{"compound": "a regular Si-Si bond near the interface of nitrided SiO2 on Si(001)", "system": "1.2 Å into the Si from interface 1, at a site bonded to 1 N + 3 Si", "method": "HSE06", "remark": "one site in one model", "shortest distance across the site, Si-Si (charge state 0) [Å]": 2.51}